Simulation summary

[r2SCAN meta-GGA] KYSiS4 (P2_1, No. 4): mean electron effective mass = 1.50 m_e
[r2SCAN meta-GGA] SrPdO2 (Cmcm, No. 63): mean electron effective mass = 1.20 m_e
[r2SCAN+rVV10] C13H18N2O5 (P21): mean electron effective mass = 11.00 m_e
[r2SCAN+rVV10] RbZnCl3 (Cmc2_1, No. 36): mean electron effective mass = 0.43 m_e
[r2SCAN meta-GGA] SrAc2H4S2 (I4/mmm): mean electron effective mass = 1.00 m_e
[r2SCAN+rVV10] Ba2ScCl7 (P2_1, No. 4): mean electron effective mass = 4.30 m_e
[r2SCAN meta-GGA] BaNi2S4 (P2_1/m, No. 11): mean electron effective mass = 1.40 m_e
[r2SCAN+U+rVV10] Tl3Ni2F7 (Cmmm, No. 65): mean electron effective mass = 0.58 m_e
[r2SCAN+rVV10] K3Pb2NpS6 (C2/m, No. 12): mean electron effective mass = 12.00 m_e
[r2SCAN+rVV10] C12H12Cl2N2O4S (P-1, No. 2): mean electron effective mass = 8.60 m_e
[r2SCAN meta-GGA] SrMg2MnSe4 (Cmcm, No. 63): mean electron effective mass = 1.30 m_e
[r2SCAN meta-GGA] Lu2Ru2O7 (Fd-3m, No. 227): mean electron effective mass = 1.30 m_e
[r2SCAN+rVV10] PtC10N2H8Cl4 (P-1, No. 2): mean electron effective mass = 1.80 m_e
[r2SCAN+U] MgMnSnF6 (P312, No. 149): mean electron effective mass = 0.69 m_e
[r2SCAN meta-GGA] Na4Ag2BiP (Amm2): mean electron effective mass = 0.33 m_e
[r2SCAN+rVV10] Rb2HoTmS4 (P2/m, No. 10): mean electron effective mass = 0.53 m_e
[r2SCAN+U] KFe2(HSeO3)(SeO3)3 (P2, No. 3): mean electron effective mass = 17.00 m_e
[r2SCAN+rVV10] Sr3US7 (Imm2, No. 44): mean electron effective mass = 5.00 m_e
[r2SCAN+rVV10] C22H24O16Pr2 (P-1, No. 2): mean electron effective mass = 12.00 m_e
[r2SCAN meta-GGA] Cr2(CN2)3 (R-3c, No. 167): mean electron effective mass = 2.50 m_e
[r2SCAN meta-GGA] CdCr2SeS3 (Imm2): mean electron effective mass = 0.38 m_e
[r2SCAN+rVV10] Rb2Sc2As2O (I4/mmm, No. 139): mean electron effective mass = 0.32 m_e
[r2SCAN+rVV10] Rb2KAmCl6 (R-3m): mean electron effective mass = 24.00 m_e
[r2SCAN+rVV10] Na2SrI2Br2 (C2/m): mean electron effective mass = 0.33 m_e